formula	case	method	remark	min. Ge-Ge bond distance [Å]	largest bonded Ge–Ge distance [Å]	interatomic distance of the Ge-N bond (substrate to adsorbate) [Å]
Ge(100)-p(2×2) (clean, buckled dimers)	surface Ge atom (bonded to 3 Ge, and to N of the adsorbate; 0.5 Å below the adsorbate-free surface's top heavy atom; one of 2 alike) beside the adsorbed product of the step Zr(NMe2)4 → Zr(NMe2)3* + NMe2*, areal coverage of 0.78 per square nanometer	r2SCAN+rVV10	the product may have lower forms	2.45	2.50	1.88